[HISS] V_O in a-In-Zn-O (In:Zn = 1:1) (remark: a learned potential made the glass; not checked against measurements): σ(Em) for long-range migration from the deepest site, over samples, q = +2 = 0.17 eV
[HSE06 (relaxed in HSE06)] V_O in a-In-Zn-O (In:Zn = 1:2) (remark: a learned potential made the glass; not checked against measurements): σ(Em) for long-range migration from the deepest site, over samples, q = +2 = 0.15 eV